Computed values

PBEsol on HSE06 geometries gives a gallium antisite on the nitrogen site (Ga_{N}) in GaN (gallium nitride) (charge +1, spin 3/2, about C3v symmetry, nucleus: Ga with 3 N at 1.92 Å and 1 Ga at 2.33 Å, 2.33 Å from the atom with the most spin, mean of 3 alike) (remark: the isotropic part lacks core polarization) a Fermi contact term for ⁶⁹Ga of 117 MHz and a ⁶⁹Ga anisotropic hyperfine parameter b (A∥ = a + 2b) of 23.4 MHz.